DFT results

With r2SCAN+rVV10, we obtain for the reaction [C4H9S]* + Ru(acac)2(CO)2 → [C4H9S]Ru(acac)2(CO)* + CO (Ru(acac)2(CO)2 = bis(acetylacetonato)dicarbonylruthenium) at a full inhibitor layer of butanethiol (bound by BuSH → C4H9S* + ½ H2; 5.6 per nm²) on clean TiN(100) (1.78 nm² cell) (remark: not checked against measurements; from a constrained structure, not a true saddle; the reference layer relaxed to a lower form) an apparent barrier (transition state vs. separated reactants) of 6.05 eV and an activation barrier from the adsorbed state of 6.52 eV. With transition-state theory on optB88-vdW//r2SCAN+rVV10, we obtain for (dimethylamino)dimethyl(octyl)silane adsorbed on amorphous HfO2 with 6.7 OH per nm² (2.39 nm² cell) (remark: not checked against measurements; includes a rearrangement of the surface; one patch of a glass that a learned potential made) an Arrhenius E$_{des}$ for intact molecular desorption at 250 °C of 1.99 eV, a log10 of the first-order rate constant for molecular desorption in s⁻¹ at 150 °C of -3.4, a log10 of the first-order rate constant for molecular desorption in s⁻¹ at 250 °C of 1.1, a log10 of the first-order rate constant for molecular desorption in s⁻¹ at 350 °C of 4.2 and a log10 of the first-order rate constant for molecular desorption in s⁻¹ at 450 °C of 6.4. With r2SCAN+rVV10, we obtain for the reaction [C5H8N]* + Hf(NMe2)4 → NMe2* + [C5H8N]Hf(NMe2)3* (Hf(NMe2)4 = tetrakis(dimethylamido)hafnium) at a full inhibitor layer of pentanenitrile (bound by BuCN → C5H8N* + ½ H2; 2.7 per nm²) on clean tungsten (110) surface (1.48 nm² cell) a q$_{Bader}$ of the reacting W atom at the transition state of 0.54 e and a q$_{Bader}$ of the reacting Hf atom at the transition state of 2.41 e. Calculations on bis(cyclopentadienyl)ruthenium adsorbed on α-cristobalite SiO2(101) with 4.9 Cl per nm² (1.63 nm² cell) with transition-state theory on optB88-vdW//r2SCAN+rVV10 (remark: not checked against measurements) yield an Arrhenius E$_{des}$ for intact molecular desorption at 250 °C of 0.51 eV, a log10 of the first-order rate constant for molecular desorption in s⁻¹ at 150 °C of 10.1, a log10 of the first-order rate constant for molecular desorption in s⁻¹ at 250 °C of 11.3, a log10 of the first-order rate constant for molecular desorption in s⁻¹ at 350 °C of 12.1 and a log10 of the first-order rate constant for molecular desorption in s⁻¹ at 450 °C of 12.7. With optB88-vdW//r2SCAN+rVV10, we obtain for bis(ethylcyclopentadienyl)ruthenium adsorbed on a full inhibitor layer of benzenethiol (bound by PhSH → C6H5S* + ½ H2; 1.9 per nm²) on clean ruthenium (0001) surface (1.57 nm² cell) (remark: not checked against measurements) an adsorption energy for molecular (undissociated) adsorption, negative if favorable of -0.92 eV.